DFT results

r2SCAN meta-GGA gives the Pd-Ag-Hg compound Pd₄AgHg₃ [P4/mmm, no. 123] a mass density of 13.78 g/cc, an energy above the convex hull of competing phases of -6 meV atom⁻¹, an E_coh per atom of 2.80 eV per atom and a DOS at EF of 0.26 per eV per atom.
r2SCAN meta-GGA predicts that the indium gallium aluminum oxide InGa₂AlO₆ [P2₁/m, no. 11] has a mass density of 5.64 g/cc and an E_coh per atom of 5.17 eV per atom.